Simulation summary

Crystal, Space group, System, Functional, Remark, Surface energy [J/m2]
Pd2In3, P4/mbm, "(100) surface, 7.3 Å film", r²SCAN, -, 0.94
monoclinic La₂Ni₃Si₂, C2/m, "(001) slab, 17.8 Å film", GGA-PBEsol, -, 1.56
monoclinic PbCd₃S₄, Cm, "(010) slab, 4.2 Å film", DFT-LDA, doubtful: it includes the strain energy of another functional's geometry, 0.38
orthorhombic MgZnSe₂, Pmc2₁, "(010) slab, 14.2 Å film", HSEsol, doubtful: it includes the strain energy of another functional's geometry, 0.48
Y4CuZn2Ga, R-3m, "(11-20) surface, 4.9 Å film", MACE-MPA-0 (machine-learned potential), -, 0.95
MgCdS2, Pmc21, "(110) surface, 14.1 Å film", PET-OMat-S (machine-learned potential), -, 0.42
tetragonal Fe₅CoNi₄, P4/m, "(110) slab, 7.9 Å film", HSE, doubtful: it includes the strain energy of another functional's geometry, 2.27
Pd3Cu2, P4/mmm, "(101) surface, 10.8 Å film", optB88-vdW, doubtful: it includes the strain energy of another functional's geometry, 1.86
tetragonal Ta₄NbW, P4/mmm, "(101) slab, 9.3 Å film", TM, doubtful: it includes the strain energy of another functional's geometry, 3.29
monoclinic Pt₆Ag₅, C2/m, "(100) slab, 14.7 Å film", GGA-PBEsol, -, 1.95
tetragonal Au₈Al, I4/mmm, "(101) slab, 10.8 Å film", HSEsol, doubtful: it includes the strain energy of another functional's geometry, 1.22
orthorhombic FrCuO₂, Cmcm, "(100) slab, 13.7 Å film", HSE, -, 0.17
trigonal Sr₆Pt₂Pd, P3̄1m, "(101̄1) slab, 14.1 Å film", r²SCAN, -, 0.55
monoclinic Pd₂Cu₂Sn, C2/m, "(010) slab, 8.0 Å film", HSE, doubtful: it includes the strain energy of another functional's geometry, 1.25
tetragonal AuAg₄Zn₄, I4/mmm, "(110) slab, 12.4 Å film", GGA-PBEsol, -, 1.09
monoclinic double perovskite Sr₂ScNbO₆, -, "(010) slab, 8.5 Å film", GGA-PBEsol, -, 1.24
Sr2Ti2AsSbOF2, I4mm, "(100) surface, 8.1 Å film", SevenNet-0 (machine-learned potential), -, 0.69
tetragonal PbSn₄S₅, I4, "(100) slab, 9.1 Å film", DFT-LDA, doubtful: it includes the strain energy of another functional's geometry, 0.35
Zr2NbAg, P4/mmm, "(110) surface, 4.8 Å film", HSE, doubtful: it includes the strain energy of another functional's geometry, 1.67
Mg2ZnSi, Amm2, "(010) surface, 5.8 Å film", HISS, doubtful: it includes the strain energy of another functional's geometry, 0.97
tetragonal Ba₂Ca₂SbBiS, I4mm, "(100) slab, 5.2 Å film", mBEEF, doubtful: it includes the strain energy of another functional's geometry, 0.43
orthorhombic gallium monoxide, Immm, "(010) slab, 4.0 Å film", SCAN+rVV10, doubtful: it includes the strain energy of another functional's geometry, 0.64
NaCl-type plutonium monobismuthide, -, "(110) slab, 6.7 Å film", r²SCAN, not the ground state; doubtful: the cell isn't fully relaxed, 0.90
hexagonal thallium cobalt trichloride, P6₃/mmc, "(101̄0) slab, 5.9 Å film", PBEsol+SOC, doubtful: it includes the strain energy of another functional's geometry, 0.07
monoclinic BaCF, C2/m, "(010) slab, 6.5 Å film", PET-MAD-S 1.6 (machine-learned potential), -, 0.59
tetragonal Cs₂CuBrCl₆, I4/mmm, "(100) slab, 3.7 Å film", GGA-PBEsol, -, 0.13
Sn4OF6, P212121, "(001) surface, 8.0 Å film", BLYP, doubtful: it includes the strain energy of another functional's geometry, 0.05
hexagonal ScAgGe, P6̄m2, "(112̄0) slab, 8.6 Å film", r2SCAN+SOC, doubtful: it includes the strain energy of another functional's geometry, 1.33
trigonal SrYAu₂Zn₂, P3̄m1, "(112̄0) slab, 4.5 Å film", vdW-DF2, doubtful: it includes the strain energy of another functional's geometry, 0.68
LaCrF6, Fm-3m, "(001) surface, 12.6 Å film", PET-OMat-S (machine-learned potential), -, 0.51
orthorhombic MoCS, Cmc2₁, "(010) slab, 15.1 Å film", DFT-LDA, doubtful: it includes the strain energy of another functional's geometry, 1.23
CaPd2Sn, Pna21, "(100) surface, 3.7 Å film", r²SCAN, -, 1.04